Computed values

formula & space group & system & theory & ρ × λ parallel to the c axis [10⁻¹⁶ Ω m²] \\
\hline
hexagonal close-packed cadmium metal & - & - & DFT-LDA & 10.58 \\
NbRuNiSi$_2$ & I-4m2 & in the unit cell of ZrRuNiSi$_2$ & DFT (PBE) & 8.630 \\
NaAl$_2$As$_2$ & R-3m & in the unit cell of NaSn$_2$As$_2$ & rev-vdW-DF2 & 60.34 \\
TaNbMoP$_3$ & R3 & - & DFT (PBE) & 13.67 \\